Relaxed structures from a DFT study of Cu on Si's site at the C core of the basal 90° Shockley partial in SiC (P63mc)

They can include metastable forms and reference structures, such as a clean host or a free molecule. Learned potentials proposed many of the starting structures, and made any amorphous part.

The defect in the dipole's cell (C448CuSi447, charge +1), relaxed in r2SCAN:
896
Lattice="19.5304 -20.1947 -1.4829 17.7455 20.1947 1.5496 0 0 12.3107" pbc="T T T"
C 7.008 -2.973 -0.099
Si 5.289 -2.302 -0.08
C 19.106 -17.972 -0.029
Si 20.903 -17.346 -0.026
C 20.987 -15.452 -0.005
C 15.691 -15.426 -0.012
Si 17.464 -14.803 -0.005
Si 22.778 -14.824 0.002
C 17.501 -12.909 0.015
C 22.817 -12.919 0.026
Si 15.738 -12.279 0.015
Si 21.043 -12.285 0.024
Si 26.389 -12.302 0.048
C 10.429 -10.419 0.023
C 15.737 -10.399 0.033
C 21.053 -10.39 0.041
Si 13.965 -9.784 0.033
Si 19.273 -9.761 0.041
C 8.648 -7.956 0.005
Si 10.421 -7.367 0.038
C 31.813 -5.314 0.029
Si 6.935 -4.864 -0.038
Si 28.179 -4.572 0.037
C 33.736 -2.811 -0.004
C 28.168 -2.599 0.002
Si 31.967 -2.149 -0.021
C 26.4 -10.388 0.053
Si 24.619 -9.742 0.051
C 13.942 -7.904 0.05
C 19.25 -7.864 0.059
C 24.615 -7.826 0.065
C 29.973 -7.819 0.052
Si 15.698 -7.263 0.058
Si 21.022 -7.23 0.066
Si 26.399 -7.172 0.067
C 10.412 -5.514 0.062
C 15.644 -5.377 0.082
C 20.966 -5.338 0.086
C 26.383 -5.252 0.081
Si 12.138 -4.828 0.079
Si 17.392 -4.729 0.087
Si 22.736 -4.691 0.094
C 12.075 -2.934 0.122
C 17.273 -2.835 0.11
C 22.617 -2.798 0.124
Si 10.309 -2.42 0.141
Si 15.479 -2.222 0.117
Si 20.791 -2.187 0.116
Si 26.223 -2.074 0.132
C 15.233 -0.336 0.138
C 20.57 -0.304 0.135
Si 18.765 0.323 0.123
Si 13.406 0.281 0.18
Si 24.045 0.369 0.194
C 25.839 -0.219 0.3
C 9.775 -0.572 0.409
C 8.308 -0.566 1.081
C 29.622 -0.194 1.304
Si 7.865 -2.41 1.442
C 2.896 -0.327 1.443
Si 4.71 0.282 1.406
Si 31.412 0.386 1.427
C 4.945 2.181 1.442
Si 6.791 2.816 1.444
Si 18.247 -17.334 1.512
C 23.659 -15.467 1.539
C 18.331 -15.443 1.531
Si 14.834 -14.779 1.53
Si 20.112 -14.812 1.537
Si 7.766 -7.358 1.537
C 7.778 -5.497 1.519
C 4.42 -2.91 1.47
C 30.999 -2.757 1.532
Si 2.7 -2.225 1.466
Si 34.668 -2.186 1.529
Si 29.208 -2.049 1.501
C 34.88 -0.292 1.493
Si 36.682 0.332 1.508
C 31.588 2.274 1.5
Si 33.362 2.881 1.515
Si 28.167 3.019 1.526
C 6.818 4.716 1.509
C 28.179 4.867 1.541
Si 29.949 5.448 1.54
Si 10.431 10.447 1.544
C 15.799 12.309 1.531
C 21.1 12.279 1.536
Si 17.583 12.929 1.529
Si 22.871 12.879 1.537
Si 12.242 12.979 1.529
C 17.643 14.822 1.509
C 22.908 14.759 1.515
Si 19.432 15.444 1.506
Si 14.099 15.486 1.505
C 19.553 17.342 1.477
Si 17.809 17.993 1.476
C 14.858 -12.896 1.551
C 20.153 -12.913 1.558
C 25.488 -12.929 1.583
Si 13.093 -12.276 1.551
Si 18.384 -12.284 1.558
Si 23.711 -12.287 1.571
C 13.089 -10.409 1.567
C 18.389 -10.395 1.576
C 23.725 -10.383 1.585
Si 11.314 -9.812 1.565
Si 16.615 -9.767 1.576
Si 21.942 -9.752 1.585
Si 27.292 -9.739 1.595
C 11.303 -7.949 1.576
C 16.589 -7.877 1.594
C 21.927 -7.848 1.602
C 27.296 -7.813 1.602
Si 13.055 -7.304 1.59
Si 18.353 -7.244 1.601
Si 23.706 -7.206 1.607
Si 29.08 -7.165 1.59
C 13.018 -5.426 1.614
C 18.294 -5.355 1.622
C 23.664 -5.308 1.627
C 29.092 -5.232 1.578
Si 9.54 -4.924 1.6
Si 14.752 -4.756 1.623
Si 20.053 -4.714 1.629
Si 30.924 -4.657 1.565
Si 25.444 -4.643 1.631
Si 18.123 -2.202 1.65
C 10.503 2.1 1.633
C 15.934 2.201 1.64
C 21.247 2.229 1.643
C 26.43 2.389 1.638
Si 12.302 2.78 1.638
Si 17.7 2.837 1.634
Si 22.987 2.875 1.644
C 12.24 4.68 1.599
C 17.614 4.725 1.608
C 22.921 4.759 1.61
Si 8.632 5.31 1.558
Si 14.024 5.336 1.6
Si 19.38 5.364 1.605
Si 24.664 5.428 1.596
C 8.64 7.235 1.555
C 13.994 7.243 1.577
C 19.339 7.256 1.582
C 24.643 7.299 1.577
C 29.955 7.318 1.559
Si 12.209 7.876 1.569
Si 17.559 7.878 1.577
Si 22.869 7.89 1.579
Si 28.181 7.917 1.563
C 12.209 9.785 1.551
C 17.55 9.769 1.557
C 22.856 9.763 1.563
Si 15.777 10.408 1.551
Si 21.088 10.392 1.557
Si 26.398 10.374 1.566
C 9.548 -3.083 1.658
C 14.644 -2.86 1.652
C 19.93 -2.82 1.652
C 25.349 -2.744 1.668
Si 12.861 -2.267 1.67
Si 23.485 -2.156 1.667
C 12.531 -0.383 1.734
C 17.909 -0.317 1.661
C 23.215 -0.279 1.719
Si 16.096 0.31 1.669
Si 21.416 0.338 1.678
Si 10.658 0.207 1.862
Si 26.623 0.544 1.882
Si 7.436 0.244 2.73
Si 28.833 0.548 2.807
C 5.597 -0.367 2.901
Si 6.926 -4.866 3.045
C 6.998 -2.991 2.99
Si 5.317 -2.266 2.985
C 32.238 -0.262 2.98
Si 2.054 0.321 2.982
Si 34.036 0.349 3.027
C 7.677 2.124 2.972
C 2.242 2.212 2.993
C 29.009 2.394 3.043
Si 4.056 2.831 2.985
Si 30.768 2.942 3.046
Si 5.927 5.355 3.042
C 14.976 14.841 3.048
Si 16.777 15.464 3.044
C 16.895 17.361 3.02
C 19.105 -17.971 3.051
Si 20.902 -17.344 3.053
C 20.986 -15.451 3.074
C 15.691 -15.426 3.066
Si 17.464 -14.803 3.073
Si 22.776 -14.823 3.08
C 17.501 -12.909 3.093
C 22.816 -12.919 3.104
Si 15.738 -12.279 3.093
Si 21.042 -12.285 3.102
Si 26.389 -12.303 3.126
C 10.429 -10.419 3.101
C 15.737 -10.398 3.11
C 21.053 -10.39 3.119
C 26.4 -10.388 3.132
Si 13.964 -9.783 3.109
Si 19.273 -9.761 3.119
Si 24.619 -9.742 3.129
C 8.648 -7.954 3.082
C 13.942 -7.903 3.126
C 19.25 -7.864 3.137
C 24.615 -7.827 3.143
C 29.974 -7.82 3.13
Si 10.42 -7.363 3.113
Si 15.698 -7.262 3.135
Si 21.022 -7.23 3.143
Si 26.399 -7.172 3.145
C 10.411 -5.509 3.135
C 31.813 -5.314 3.107
Si 28.179 -4.572 3.115
C 33.737 -2.811 3.074
C 28.168 -2.599 3.08
Si 31.967 -2.149 3.057
C 34.208 2.238 3.052
Si 9.539 2.706 3.131
C 9.529 4.635 3.115
C 14.936 4.71 3.144
C 20.275 4.736 3.149
C 25.545 4.83 3.136
C 30.813 4.815 3.074
Si 11.323 5.306 3.128
Si 16.711 5.354 3.142
Si 22.031 5.379 3.144
Si 27.301 5.463 3.091
C 11.312 7.227 3.108
C 16.672 7.251 3.12
C 21.996 7.265 3.121
C 27.295 7.324 3.1
Si 9.533 7.877 3.094
Si 14.887 7.876 3.113
Si 20.22 7.88 3.118
Si 25.52 7.908 3.112
C 9.538 9.797 3.084
C 14.883 9.774 3.093
C 20.207 9.764 3.099
C 25.511 9.77 3.106
Si 13.106 10.422 3.087
Si 18.437 10.4 3.093
Si 23.738 10.38 3.099
C 13.127 12.332 3.071
C 18.455 12.295 3.072
C 23.739 12.254 3.081
Si 14.92 12.946 3.067
Si 20.23 12.909 3.071
C 20.283 14.796 3.05
Si 22.06 15.4 3.053
C 15.643 -5.377 3.157
C 20.967 -5.338 3.163
C 26.383 -5.252 3.159
Si 12.139 -4.825 3.157
Si 17.392 -4.729 3.164
Si 22.737 -4.691 3.172
C 12.079 -2.936 3.2
C 17.272 -2.835 3.186
C 22.618 -2.798 3.201
Si 10.319 -2.408 3.226
Si 15.478 -2.221 3.192
Si 20.791 -2.187 3.193
Si 26.223 -2.074 3.21
C 15.236 -0.335 3.212
C 20.571 -0.304 3.211
Si 18.766 0.323 3.198
C 13.24 2.171 3.185
C 18.603 2.214 3.176
C 23.866 2.259 3.189
Si 15.019 2.82 3.174
Si 20.356 2.85 3.176
Si 25.57 2.968 3.175
Si 13.407 0.28 3.252
Si 24.045 0.369 3.272
C 25.839 -0.219 3.378
C 9.874 -0.57 3.516
C 8.301 -0.56 4.126
C 29.622 -0.194 4.382
C 4.433 -2.881 4.537
Si 7.882 -2.395 4.506
Si 2.707 -2.218 4.539
C 2.926 -0.321 4.506
Si 4.745 0.296 4.462
Si 31.412 0.386 4.505
C 4.937 2.186 4.519
Si 6.77 2.786 4.517
C 17.997 19.889 4.535
Si 18.247 -17.333 4.591
C 23.66 -15.469 4.616
C 18.331 -15.442 4.61
Si 14.834 -14.779 4.608
Si 20.112 -14.812 4.616
C 14.858 -12.896 4.628
C 20.153 -12.913 4.637
Si 13.093 -12.276 4.629
Si 18.384 -12.284 4.636
Si 23.712 -12.29 4.649
C 13.089 -10.408 4.644
Si 11.314 -9.812 4.642
Si 7.766 -7.358 4.615
C 7.779 -5.499 4.596
Si 30.924 -4.657 4.643
C 30.999 -2.757 4.609
Si 34.668 -2.185 4.608
Si 29.208 -2.049 4.579
C 34.879 -0.292 4.573
Si 36.679 0.333 4.59
C 31.588 2.274 4.578
Si 33.362 2.881 4.593
Si 28.166 3.019 4.603
C 6.819 4.688 4.575
C 28.179 4.867 4.619
Si 8.627 5.299 4.636
Si 29.949 5.448 4.617
C 8.637 7.227 4.632
C 29.955 7.318 4.637
Si 12.206 7.871 4.645
Si 28.18 7.917 4.64
C 12.208 9.782 4.628
C 17.55 9.769 4.635
C 22.856 9.763 4.641
Si 10.431 10.446 4.622
Si 15.777 10.408 4.629
Si 21.088 10.391 4.635
Si 26.398 10.375 4.643
C 15.799 12.309 4.609
C 21.098 12.277 4.614
Si 17.583 12.929 4.607
Si 22.869 12.875 4.617
Si 12.242 12.979 4.607
C 22.905 14.75 4.596
C 17.642 14.821 4.588
Si 19.43 15.445 4.585
Si 14.099 15.486 4.583
C 19.548 17.343 4.56
Si 17.805 17.993 4.557
C 25.489 -12.938 4.657
C 18.389 -10.395 4.653
C 23.726 -10.386 4.663
Si 16.615 -9.768 4.653
Si 21.942 -9.753 4.662
Si 27.292 -9.739 4.673
C 11.303 -7.948 4.651
C 16.589 -7.877 4.671
C 21.928 -7.849 4.679
C 27.297 -7.813 4.68
Si 13.056 -7.304 4.666
Si 18.353 -7.244 4.678
Si 23.706 -7.207 4.685
Si 29.08 -7.165 4.668
C 13.02 -5.428 4.69
C 18.294 -5.356 4.698
C 23.664 -5.308 4.705
C 29.092 -5.232 4.655
Si 9.54 -4.923 4.674
Si 14.754 -4.756 4.7
Si 20.054 -4.714 4.706
Si 25.444 -4.643 4.709
C 9.553 -3.086 4.734
C 14.65 -2.861 4.729
C 19.931 -2.821 4.729
C 25.349 -2.744 4.746
Si 12.87 -2.265 4.745
Si 18.125 -2.202 4.725
Si 23.484 -2.156 4.745
C 17.913 -0.317 4.736
Si 16.103 0.309 4.743
C 10.51 2.09 4.715
C 15.936 2.202 4.717
C 21.247 2.228 4.72
C 26.43 2.389 4.716
Si 12.307 2.778 4.713
Si 17.702 2.837 4.711
Si 22.986 2.875 4.721
C 12.238 4.677 4.676
C 17.615 4.725 4.685
C 22.92 4.759 4.687
Si 14.024 5.336 4.676
Si 19.38 5.364 4.683
Si 24.664 5.428 4.673
C 13.993 7.242 4.654
C 19.339 7.256 4.66
C 24.643 7.299 4.655
Si 17.56 7.879 4.655
Si 22.869 7.89 4.657
C 12.569 -0.379 4.824
C 23.215 -0.279 4.796
Si 21.415 0.338 4.755
Si 10.714 0.198 4.943
Si 26.622 0.544 4.96
Si 7.477 0.225 5.793
Si 28.832 0.548 5.885
C 5.622 -0.36 5.968
C 7.686 2.114 6.042
C 19.108 -17.971 6.129
Si 20.905 -17.345 6.132
C 15.691 -15.425 6.144
Si 6.932 -4.86 6.119
C 7.011 -2.984 6.063
Si 5.331 -2.258 6.058
Si 31.967 -2.149 6.135
C 32.238 -0.262 6.059
Si 2.073 0.321 6.052
Si 34.035 0.349 6.106
C 2.244 2.212 6.071
C 34.208 2.239 6.131
C 29.009 2.394 6.121
Si 4.054 2.831 6.065
Si 30.768 2.942 6.124
Si 5.929 5.344 6.114
C 13.127 12.331 6.148
C 18.457 12.297 6.15
Si 14.92 12.946 6.145
Si 20.232 12.913 6.149
C 14.976 14.841 6.126
C 20.287 14.803 6.128
Si 22.065 15.413 6.124
Si 16.777 15.464 6.123
C 16.895 17.362 6.101
C 20.987 -15.452 6.152
Si 17.464 -14.803 6.151
Si 22.778 -14.826 6.16
C 17.501 -12.909 6.171
C 22.817 -12.921 6.183
Si 15.738 -12.279 6.171
Si 21.042 -12.286 6.18
Si 26.39 -12.305 6.202
C 10.429 -10.418 6.178
C 15.738 -10.399 6.188
C 21.053 -10.391 6.197
C 26.401 -10.39 6.208
Si 13.965 -9.785 6.186
Si 19.273 -9.761 6.196
Si 24.619 -9.743 6.206
C 8.649 -7.954 6.16
C 13.943 -7.905 6.202
C 19.25 -7.864 6.214
C 24.615 -7.827 6.221
C 29.974 -7.82 6.207
Si 10.421 -7.365 6.189
Si 15.699 -7.263 6.212
Si 21.022 -7.23 6.221
Si 26.399 -7.172 6.222
C 10.413 -5.512 6.209
C 15.646 -5.378 6.234
C 20.967 -5.338 6.241
C 26.383 -5.253 6.236
C 31.813 -5.314 6.184
Si 12.143 -4.829 6.231
Si 17.394 -4.73 6.241
Si 22.736 -4.691 6.249
Si 28.179 -4.572 6.192
C 33.736 -2.811 6.152
C 28.168 -2.599 6.158
Si 9.546 2.705 6.205
C 9.53 4.632 6.192
C 14.937 4.712 6.221
C 20.275 4.736 6.227
C 25.545 4.83 6.213
C 30.813 4.815 6.151
Si 11.324 5.305 6.205
Si 16.712 5.355 6.219
Si 22.031 5.379 6.222
Si 27.301 5.463 6.169
C 11.312 7.225 6.186
C 16.672 7.252 6.197
C 21.996 7.265 6.199
C 27.295 7.324 6.177
Si 9.532 7.874 6.171
Si 14.887 7.876 6.19
Si 20.22 7.88 6.196
Si 25.52 7.908 6.19
C 9.538 9.795 6.161
C 14.883 9.774 6.171
C 20.207 9.764 6.177
C 25.512 9.77 6.183
Si 13.106 10.421 6.164
Si 18.438 10.401 6.171
Si 23.738 10.379 6.177
C 23.74 12.253 6.16
C 12.087 -2.939 6.274
C 17.278 -2.836 6.263
C 22.617 -2.798 6.279
Si 10.326 -2.422 6.298
Si 15.488 -2.221 6.267
Si 20.791 -2.187 6.271
Si 26.223 -2.074 6.288
C 15.257 -0.335 6.291
C 20.57 -0.304 6.29
Si 13.444 0.283 6.326
Si 18.765 0.322 6.277
Si 24.044 0.369 6.349
C 13.248 2.173 6.263
C 18.603 2.214 6.255
C 23.865 2.259 6.267
Si 15.024 2.822 6.251
Si 20.356 2.85 6.254
Si 25.569 2.968 6.252
C 25.839 -0.219 6.456
C 9.867 -0.586 6.604
C 8.334 -0.574 7.193
C 29.621 -0.194 7.46
Si 4.765 0.296 7.538
C 4.447 -2.875 7.615
Si 7.893 -2.399 7.58
Si 2.716 -2.217 7.617
C 2.943 -0.321 7.583
C 34.883 -0.292 7.65
Si 31.411 0.386 7.583
C 4.946 2.185 7.597
Si 6.775 2.789 7.588
C 19.557 17.347 7.636
Si 17.81 17.994 7.634
C 18.01 19.89 7.61
Si 18.247 -17.333 7.668
C 23.664 -15.474 7.696
C 18.331 -15.442 7.687
Si 14.834 -14.779 7.686
Si 20.112 -14.812 7.694
C 14.858 -12.896 7.706
C 20.153 -12.914 7.714
C 25.49 -12.936 7.732
Si 13.093 -12.276 7.707
Si 18.384 -12.284 7.714
Si 23.713 -12.29 7.726
C 13.089 -10.408 7.722
C 18.389 -10.395 7.731
C 23.726 -10.385 7.741
Si 11.315 -9.813 7.719
Si 16.615 -9.768 7.731
Si 21.942 -9.753 7.74
C 11.304 -7.949 7.728
C 16.588 -7.877 7.749
Si 7.766 -7.358 7.692
Si 13.058 -7.309 7.742
Si 29.08 -7.165 7.745
C 7.78 -5.497 7.675
C 29.092 -5.232 7.733
Si 9.544 -4.933 7.748
Si 30.924 -4.657 7.72
C 30.999 -2.757 7.687
Si 34.669 -2.185 7.685
Si 29.208 -2.049 7.657
Si 36.685 0.333 7.665
C 31.588 2.275 7.656
Si 33.361 2.881 7.671
Si 28.166 3.019 7.681
C 6.823 4.687 7.651
C 28.179 4.867 7.697
Si 8.63 5.299 7.714
Si 29.949 5.448 7.695
C 8.638 7.226 7.709
C 13.994 7.243 7.732
C 19.339 7.256 7.738
C 24.643 7.299 7.733
C 29.955 7.318 7.715
Si 12.207 7.871 7.723
Si 17.56 7.879 7.733
Si 22.869 7.89 7.735
Si 28.18 7.917 7.718
C 12.208 9.782 7.705
C 17.551 9.77 7.713
C 22.856 9.763 7.719
Si 10.431 10.445 7.699
Si 15.777 10.409 7.706
Si 21.089 10.392 7.712
Si 26.398 10.375 7.721
C 15.8 12.31 7.687
C 21.1 12.28 7.692
Si 17.584 12.93 7.685
Si 22.87 12.88 7.692
Si 12.242 12.979 7.684
C 17.645 14.823 7.665
C 22.908 14.76 7.67
Si 19.434 15.448 7.662
Si 14.098 15.486 7.661
Si 27.292 -9.739 7.75
C 21.927 -7.849 7.757
C 27.296 -7.813 7.757
Si 18.353 -7.244 7.756
Si 23.706 -7.207 7.763
C 13.025 -5.434 7.763
C 18.294 -5.356 7.777
C 23.664 -5.308 7.782
Si 14.758 -4.759 7.776
Si 20.053 -4.714 7.784
Si 25.444 -4.643 7.786
C 9.562 -3.099 7.809
C 14.66 -2.863 7.803
C 19.931 -2.821 7.807
C 25.349 -2.744 7.823
Si 12.885 -2.271 7.814
Si 18.125 -2.203 7.805
Si 23.484 -2.156 7.823
C 17.914 -0.318 7.819
Si 16.105 0.309 7.826
Si 21.415 0.338 7.834
C 10.52 2.09 7.789
C 15.937 2.201 7.796
C 21.247 2.228 7.798
C 26.43 2.389 7.793
Si 12.315 2.783 7.789
Si 17.702 2.837 7.79
Si 22.986 2.875 7.799
C 12.241 4.679 7.753
C 17.615 4.725 7.763
C 22.92 4.759 7.765
Si 14.026 5.338 7.753
Si 19.38 5.364 7.761
Si 24.664 5.428 7.751
C 12.596 -0.38 7.884
C 23.215 -0.279 7.874
Si 10.772 0.205 7.993
Si 26.622 0.544 8.038
Si 7.467 0.28 8.858
Si 28.832 0.548 8.963
C 7.028 -2.965 9.148
Si 5.339 -2.257 9.144
C 5.647 -0.358 9.059
C 32.238 -0.262 9.135
Si 2.08 0.321 9.128
C 7.696 2.133 9.125
C 2.252 2.211 9.15
C 19.108 -17.971 9.204
Si 20.905 -17.346 9.208
C 20.988 -15.453 9.229
C 15.691 -15.426 9.221
Si 17.464 -14.803 9.228
Si 22.779 -14.825 9.237
C 17.501 -12.909 9.249
Si 15.738 -12.279 9.248
C 8.649 -7.955 9.237
Si 6.942 -4.859 9.202
C 33.736 -2.811 9.229
C 28.168 -2.599 9.235
Si 31.967 -2.149 9.213
Si 34.036 0.349 9.182
C 34.208 2.239 9.207
C 29.009 2.394 9.198
Si 4.067 2.824 9.152
Si 30.768 2.942 9.202
C 30.813 4.815 9.229
Si 5.931 5.345 9.193
Si 27.301 5.463 9.246
Si 9.534 7.876 9.248
C 9.539 9.796 9.238
C 14.883 9.774 9.248
Si 13.107 10.422 9.241
Si 18.438 10.402 9.248
C 13.127 12.332 9.225
C 18.459 12.298 9.228
C 23.74 12.254 9.235
Si 14.92 12.946 9.222
Si 20.235 12.915 9.226
C 14.976 14.842 9.203
C 20.292 14.806 9.205
Si 22.072 15.418 9.201
Si 16.778 15.464 9.2
C 16.896 17.362 9.176
C 22.817 -12.92 9.259
Si 21.043 -12.286 9.257
Si 26.39 -12.303 9.279
C 10.43 -10.418 9.256
C 15.737 -10.399 9.266
C 21.053 -10.39 9.274
C 26.4 -10.389 9.286
Si 13.965 -9.784 9.265
Si 19.273 -9.761 9.274
Si 24.619 -9.742 9.284
C 13.942 -7.904 9.282
C 19.25 -7.864 9.292
C 24.615 -7.827 9.298
C 29.974 -7.819 9.285
Si 10.423 -7.368 9.267
Si 15.698 -7.263 9.291
Si 21.022 -7.23 9.299
Si 26.399 -7.173 9.3
C 10.418 -5.515 9.288
C 15.644 -5.377 9.314
C 20.966 -5.338 9.319
C 26.383 -5.253 9.314
C 31.813 -5.314 9.262
Si 12.155 -4.846 9.308
Si 17.393 -4.73 9.32
Si 22.736 -4.691 9.327
Si 28.179 -4.572 9.27
C 12.12 -2.961 9.347
C 17.275 -2.836 9.343
Si 15.483 -2.223 9.349
Si 20.791 -2.187 9.35
C 13.245 2.171 9.342
C 18.603 2.214 9.333
C 23.865 2.259 9.344
Si 9.554 2.71 9.282
Si 15.024 2.821 9.33
Si 20.357 2.85 9.332
Si 25.57 2.969 9.33
C 9.534 4.634 9.27
C 14.937 4.711 9.299
C 20.275 4.736 9.304
C 25.545 4.83 9.291
Si 11.326 5.307 9.284
Si 16.712 5.354 9.297
Si 22.031 5.379 9.3
C 11.313 7.227 9.264
C 16.672 7.252 9.274
C 21.996 7.265 9.277
C 27.295 7.324 9.255
Si 14.887 7.876 9.268
Si 20.22 7.881 9.274
Si 25.52 7.908 9.268
C 20.208 9.765 9.254
C 25.512 9.77 9.261
Si 23.738 10.38 9.254
C 22.617 -2.798 9.357
Si 10.372 -2.488 9.368
Si 26.223 -2.074 9.365
C 15.246 -0.337 9.376
C 20.571 -0.304 9.369
Si 13.427 0.283 9.409
Si 18.766 0.322 9.357
Si 24.044 0.369 9.427
C 25.839 -0.219 9.533
C 9.952 -0.631 9.567
C 8.554 -0.693 9.936
C 29.622 -0.194 10.537
Si 4.779 0.28 10.636
Si 18.247 -17.334 10.745
C 4.433 -2.899 10.68
Si 7.923 -2.394 10.679
Si 2.711 -2.223 10.692
Si 29.208 -2.049 10.734
C 2.938 -0.327 10.66
C 34.882 -0.292 10.725
Si 36.684 0.333 10.74
Si 31.412 0.386 10.66
C 4.963 2.174 10.687
C 31.588 2.274 10.733
Si 6.806 2.784 10.7
Si 33.361 2.881 10.748
C 6.825 4.699 10.726
C 17.645 14.823 10.742
C 22.916 14.761 10.746
Si 19.434 15.447 10.738
Si 14.099 15.486 10.738
C 19.556 17.346 10.709
Si 17.811 17.994 10.709
C 18.013 19.89 10.686
C 23.663 -15.47 10.771
C 18.331 -15.442 10.764
Si 14.834 -14.779 10.763
Si 20.112 -14.812 10.77
C 14.858 -12.896 10.784
C 20.153 -12.914 10.791
C 25.49 -12.933 10.811
Si 13.093 -12.276 10.785
Si 18.384 -12.284 10.791
Si 23.713 -12.289 10.803
C 13.089 -10.408 10.8
C 18.389 -10.395 10.809
C 23.725 -10.385 10.818
Si 11.314 -9.813 10.798
Si 16.615 -9.768 10.809
Si 21.942 -9.752 10.818
Si 27.292 -9.739 10.828
C 11.303 -7.949 10.809
C 16.588 -7.877 10.827
C 21.927 -7.849 10.835
C 27.296 -7.813 10.835
Si 7.767 -7.361 10.77
Si 13.056 -7.308 10.824
Si 18.353 -7.244 10.834
Si 23.706 -7.206 10.84
Si 29.08 -7.165 10.823
C 7.784 -5.501 10.752
C 29.092 -5.232 10.811
Si 9.548 -4.939 10.832
Si 30.924 -4.657 10.798
C 30.999 -2.757 10.765
Si 34.669 -2.185 10.762
Si 28.166 3.019 10.759
C 12.239 4.675 10.831
C 17.614 4.725 10.841
C 22.92 4.759 10.843
C 28.179 4.867 10.774
Si 8.634 5.307 10.795
Si 14.024 5.335 10.831
Si 19.38 5.364 10.838
Si 24.664 5.428 10.829
Si 29.949 5.448 10.773
C 8.64 7.233 10.786
C 13.994 7.242 10.809
C 19.339 7.256 10.816
C 24.643 7.299 10.81
C 29.955 7.318 10.792
Si 12.209 7.876 10.8
Si 17.559 7.879 10.81
Si 22.869 7.89 10.812
Si 28.181 7.917 10.795
C 12.209 9.785 10.782
C 17.551 9.77 10.79
C 22.857 9.763 10.796
Si 10.431 10.447 10.776
Si 15.777 10.408 10.784
Si 21.089 10.393 10.79
Si 26.398 10.374 10.798
C 15.8 12.31 10.764
C 21.102 12.281 10.769
Si 17.584 12.93 10.763
Si 22.874 12.88 10.769
Si 12.242 12.979 10.762
C 13.021 -5.432 10.851
C 18.293 -5.356 10.855
C 23.664 -5.308 10.86
Si 14.755 -4.759 10.857
Si 20.053 -4.714 10.862
Si 25.444 -4.643 10.864
C 9.576 -3.107 10.886
C 14.651 -2.862 10.887
C 19.93 -2.821 10.885
C 25.349 -2.744 10.901
Si 12.872 -2.275 10.904
Si 18.124 -2.202 10.884
Si 23.485 -2.156 10.901
C 17.912 -0.317 10.897
Si 16.1 0.309 10.906
Si 21.416 0.338 10.912
C 10.503 2.082 10.866
C 15.935 2.201 10.875
C 21.247 2.229 10.876
C 26.43 2.389 10.871
Si 12.308 2.775 10.867
Si 17.701 2.837 10.868
Si 22.986 2.875 10.877
C 12.543 -0.385 10.969
C 23.215 -0.279 10.952
Si 10.683 0.201 11.118
Si 26.622 0.544 11.115
Si 28.833 0.548 12.04
C 5.481 -0.467 12.195
C 32.239 -0.262 12.213
Si 2.07 0.317 12.207
Cu 7.187 0.429 12.174
C 2.247 2.209 12.225
C 7.75 2.276 12.233
Si 4.062 2.826 12.226
Si 34.037 0.349 12.259
C 34.208 2.239 12.285
C 29.009 2.394 12.276
Si 30.768 2.942 12.279
C 9.557 4.67 12.347
C 30.813 4.815 12.307
Si 5.933 5.348 12.272
Si 27.301 5.463 12.324
C 11.32 7.238 12.341
C 27.295 7.325 12.333
Si 9.536 7.879 12.326
Si 14.887 7.875 12.346
Si 25.52 7.908 12.345
C 9.539 9.798 12.316
C 14.883 9.774 12.326
C 20.207 9.765 12.332
C 25.512 9.77 12.338
Si 13.106 10.422 12.32
Si 18.438 10.401 12.326
Si 23.738 10.38 12.332
C 13.127 12.332 12.303
C 18.457 12.296 12.305
C 23.74 12.255 12.314
Si 14.92 12.946 12.3
Si 20.232 12.911 12.304
C 14.976 14.842 12.281
C 20.287 14.8 12.281
Si 22.065 15.406 12.273
Si 16.777 15.464 12.277
C 16.896 17.362 12.253
C 13.238 2.17 12.42
C 18.603 2.214 12.411
C 23.866 2.259 12.422
Si 9.548 2.751 12.364
Si 15.019 2.82 12.408
Si 20.356 2.85 12.41
Si 25.57 2.968 12.408
C 14.935 4.71 12.377
C 20.275 4.736 12.382
C 25.545 4.83 12.369
Si 11.333 5.323 12.362
Si 16.711 5.354 12.375
Si 22.031 5.379 12.377
C 16.671 7.251 12.352
C 21.996 7.265 12.355
Si 20.22 7.881 12.351
C 18.007 19.888 13.761
